Calculated properties

DFT-PBE run on GdAuSi in P63/mmc, #194 finished: density = 9.89 g/cc, energy above the lowest-energy combination of other phases = -102 meV atom⁻¹, cohesive energy of the solid = 4.60 eV per atom, N(EF) = 0.37 per eV per atom
DFT (r2SCAN) run on Li3Ag4F5 in P-3m1 finished: density = 6.64 g/cc, energy above the lowest-energy combination of other phases = 13 meV atom⁻¹, cohesive energy of the solid = 3.71 eV per atom, N(EF) = 0.05 per eV per atom
optB86b-vdW run on Pb2(BF4)IF2 in Cmm2, #35 finished: density = 5.97 g/cc, energy above the lowest-energy combination of other phases = 31 meV atom⁻¹
r2SCAN+rVV10 run on Hf2SbS5I in C2/m, #12 finished: density = 5.52 g/cc, energy above the lowest-energy combination of other phases = 37 meV atom⁻¹, cohesive energy of the solid = 4.96 eV per atom